Task: estimate the transition-state theory on rev-vdW-DF2//r²SCAN+rVV10 result for the reaction O-TaCl4* + AlHMe2 → O-TaHCl3* + AlMe2Cl (ligand swap with a co-reactant; following O-H* + TaCl5 → O-TaCl4* + HCl; the grafted Ta is bonded to one O and one OH of the surface) on α-cristobalite SiO2(101) terminated by 4.9 non-geminal single silanol groups per nm² (1.63 nm² cell) (remark: not checked against measurements; the products lie above the transition state; the saddle may be that of another motion).
Answer: log10 of the rate of crossing the barrier in s⁻¹ (from the gas at 1 Torr, per free site, 400 °C) 4.6, log10 of the rate constant of crossing the barrier in s⁻¹ (from the adsorbed state, 100 °C) 5.7, log10 of the rate constant of crossing the barrier in s⁻¹ (from the adsorbed state, 200 °C) 7.2, log10 of the rate constant of crossing the barrier in s⁻¹ (from the adsorbed state, 300 °C) 8.2 and log10 of the rate constant of crossing the barrier in s⁻¹ (from the adsorbed state, 400 °C) 8.9